DFT results

| crystal | symmetry | functional | calculated direct gap Eg,dir [eV] |
|---|---|---|---|
| LiZnP | P6_3mc, No. 186 | WC | 1.070 |